Simulation summary

[r2SCAN+rVV10] Zn3SbBr3 in Pmm2: dimensionless Fröhlich parameter α (electrons) = 1.36, electron Fröhlich polaron binding energy E_pol = 23.8 meV, Fröhlich polaron coupling constant αh of valence-band holes = 2.14, hole Fröhlich polaron binding energy E_pol = 40.3 meV, ⟨ħω_LO⟩ = 17 meV, static dielectric constant used in the polaron calculation = 10.1
[DFT-r2SCAN] B1 sodium fluoride: dimensionless Fröhlich parameter α (electrons) = 4.11, electron Fröhlich polaron binding energy E_pol = 227.4 meV, Fröhlich polaron coupling constant αh of valence-band holes = 11.88, ⟨ħω_LO⟩ = 52 meV, ε∞ (polaron model input) = 1.82, static dielectric constant used in the polaron calculation = 4.7
[DFT-r2SCAN] zinc hexafluorostannate in R-3: dimensionless Fröhlich parameter α (electrons) = 3.57, electron Fröhlich polaron binding energy E_pol = 174.1 meV, Fröhlich polaron coupling constant αh of valence-band holes = 9.83, ⟨ħω_LO⟩ = 46 meV, ε∞ (polaron model input) = 2.26, static dielectric constant used in the polaron calculation = 5.9